Calculated properties

DFT (r2SCAN) run on InNbO4 (P2/c), Re substituting for Nb, 1 in 4 finished: substitution energy = 5.13 eV
DFT (r2SCAN) run on Nb8Fe (Fmmm), (010) surface plane, 19.4 Å film finished: density of states within about 0.2 eV of the Fermi level = 0.919 states/eV per atom
vdW-DF2 run on YCo2In (Pmma), Cd_In defect, 1 in 8 finished: density of states within about 0.4 eV of the Fermi level = 1.212 states/eV per atom, spin polarisation near the Fermi level = -47.81 %, net spin moment of the cell = 18.63 μB, largest spin moment on one atom = 1.411 μB
DFT (r2SCAN) run on In5GaTe4Se2 (P3m1) finished: lattice constant a = 4.277 Å, lattice constant c = 21.12 Å
DFT (PBEsol) run on Pt2Cu (Cmcm) finished: density of states within about 0.2 eV of the Fermi level = 0.970 states/eV per atom
SevenNet-0 (machine-learned potential) run on L1₂-ordered Pt3Ag, As_Ag defect, 1 in 8 finished: substitution energy = -0.69 eV
DFT (PBEsol) run on CaIrInGa2Al (Pmma), (001) surface plane, 21.3 Å film finished: density of states within about 0.2 eV of the Fermi level = 0.388 states/eV per atom
DFT (PBEsol) run on TaNbW14 (Cmmm), Vac_W^{0} defect (site 3 of 6), 32-atom cell, from the pure elements finished: formation energy = 3.76 eV
DFT (r2SCAN) run on MgZn4 (C2/m), Ga substituting for Zn (site 1 of 2), 1 in 24 finished: substitution energy = -0.06 eV
N12 run on TaSn2SSe5 (Cm) finished: density of states within about 0.4 eV of the Fermi level = 0.242 states/eV per atom
r²SCAN+SOC run on WRuGe2 (Fm-3m), Vac_Ru^{0} defect, 32-atom cell, from the pure elements finished: formation energy = 1.18 eV
DFT (PBEsol) run on Zn2ZrF8 (C2/m) finished: formation energy = -2.89 eV/atom
DFT (r2SCAN) run on Mg3La2Pd2 (C2/m) finished: formation energy = -0.57 eV/atom
WC run on Ti3Ta2NbRu6 (P4mm), neutral Ru-on-Ti antisite (site 3 of 3), 24-atom cell, from the pure elements (remark: doubtful: it includes the strain energy of another functional's geometry) finished: formation energy = 2.39 eV
DFT (r2SCAN) run on Ba2In (Pnma), (010) surface, 11.7 Å film finished: density of states within about 0.2 eV of the Fermi level = 0.863 states/eV per atom
HSE12s run on Sc4S (R-3m), (10-11) surface plane, 5.8 Å film (remark: doubtful: the cells may differ in a second way, such as a distortion that only some of them made, so their differences needn't come from the stated change) finished: density of states within about 0.2 eV of the Fermi level = 1.060 states/eV per atom
PET-OMat-S (machine-learned potential) run on TaSb (P213) finished: formation energy = 0.02 eV/atom
r²SCAN-L run on Zn3Se2Te (I-4m2) finished: calculated widest gap near the Fermi level = 1.375 eV, calculated gap between filled and empty levels = 1.375 eV
DFT (r2SCAN) run on Ga4NPAs2 (I-42m), Pb substituting for Ga, 1 in 16 finished: lattice constant a = 5.386 Å, lattice constant c = 10.64 Å, mean distance from the doped site to its nearest neighbour = 2.378 Å, change in volume per atom = 2.997 %
rev-vdW-DF2 run on ScRh3Si7 (R-3c), Pb_Si defect (9-fold site), 1 in 28 finished: density of states within about 0.4 eV of the Fermi level = 0.221 states/eV per atom
DFT (r2SCAN) run on ZrAu3Al2 (P63/mmc) finished: density of states within about 0.4 eV of the Fermi level = 0.402 states/eV per atom
hybrid DFT (HSE06) run on In4Al3As7 (Imm2), neutral Al-on-As antisite (next to 1 Al and 3 In), 28-atom cell, from the pure elements (remark: doubtful: it includes the strain energy of another functional's geometry) finished: formation energy = 3.16 eV
DFT (PBEsol) run on Ta2Ru (Cmcm), Ru_Ta^{0} defect (next to 6 Ru and 8 Ta), 36-atom cell, Ru-rich finished: formation energy = 0.25 eV
HLE17 run on TaAs (P63/mmc), (10-10) surface, 8.7 Å film finished: density of states within about 0.2 eV of the Fermi level = 0.759 states/eV per atom